Calculated properties

crystal  space group  method  mean Ge–neighbor distance (12 nearest neighbors) [Å]
silver tin germanide (Ag8SnGe3)  P1, No. 1  DFT (PBEsol)  2.918
silver tin germanide (Ag8Sn3Ge)  P1, No. 1  DFT (PBEsol)  2.963